{"compound": "zinc-blende BN", "system": "vacant B site, charge -1, spin 1, about Cs symmetry, nucleus: N with 3 B at 1.51 to 1.52 Å, with the most spin, mean of 2 alike", "method": "PBEsol on HSE06 geometries", "remark": "not a gapped ground state in this method", "isotropic ¹⁴N hyperfine coupling a [MHz]": 17.4, "axial ¹⁴N hyperfine coupling b (A∥ = a + 2b) [MHz]": 12.4, "quadrupole coupling eQVzz/h of ¹⁴N [MHz]": 0.88, "net spin on the atom (in its Voronoi cell) [electrons]": 0.476}